Q: What does r²SCAN+rVV10 give for a (011)-oriented RbPrCdS₃ surface (Cmcm, orthorhombic)?
A: The surface energy is 0.52 J/m².

Task: estimate the r²SCANh result for KCuS₂ (Cmcm, orthorhombic).
Answer: computed least direct gap 1.73 eV, density 2.37 g/cm³ and energy above competing phases 65 meV/atom